Calculated properties

| crystal | case | functional | remark | result |
|---|---|---|---|---|
| bismuth-doped 4H-SiC (P6_3mc) containing 1.0×10²¹ cm⁻³ of substitutional Bi_Si (2.08% of that sublattice) | charge-neutral periodic doping, quasicubic site bonded to 4 carbon atoms, cell fixed to the undoped r2SCAN lattice, dopant site symmetry 3m, no spin-orbit interaction | r2SCAN | not checked against measurements; another form is close in energy, and other methods may prefer it; its carriers are neither clearly free nor bound | computed change in Eg with doping (host-like valence edge to host-like conduction edge) -0.070 eV |
| InGaZnO4 quenched into the amorphous state at 270 K ps⁻¹ | In atom (neighbours O at 2.02, 2.06, 2.09 and 2.10 Å; nearest metal In at 3.08 Å; 2.66 Å from the defect) at an O vacancy (charge +1; the missing O was bonded to 1 In and 2 Zn; nearest metals Zn at 1.9 Å, Zn at 2.0 Å, In at 2.7 Å, Ga at 3.6 Å and Zn at 3.6 Å) | HSE06 on r²SCAN geometries | not checked against measurements; a learned potential made the glass; this method's Ga and In couplings were 30 to 70% too small in two measured radicals; the isotropic part lacks core polarization; this form is never the stable one in HSE06 | isotropic hyperfine parameter a for In-115 43.5 MHz; ¹¹⁵In hyperfine interaction along the principal axis of weakest coupling 40.1 MHz; ¹¹⁵In hyperfine coupling tensor principal component (intermediate in magnitude) 41.0 MHz; largest-magnitude eigenvalue of the In-115 hyperfine matrix 49.3 MHz |
| an extra Ir atom in hydrogenated amorphous silicon nitride (SiN:H) with 20% H | charge +3, Fermi level at mid-gap, mean over cells' lowest sites | r²SCAN+rVV10 on r²SCAN geometries | not checked against measurements; the glass is a bond-switching model; the glass settled further in some cells | heat of solution relative to bulk Ir 6.33 eV; formation energy with μ_Ir set to the energy of an isolated Ir atom -1.24 eV |
| baddeleyite-type HfO2 | S-for-O substitution, charge -1, spin 1/2, on the O site with 3 Hf at a mean 2.08 Å, about C1 symmetry, nucleus: Hf with 7 O at 2.05 to 2.24 Å, 3.49 Å from the atom with the most spin | r²SCAN on HSE06 geometries | hardly checked against measurements for such a metal; the orbital term is left out, and may be large; the isotropic part lacks core polarization | ¹⁷⁷Hf Fermi contact hyperfine interaction 3.75 MHz; dipolar ¹⁷⁷Hf hyperfine coupling constant T (A∥ = a_iso + 2T) -0.35 MHz |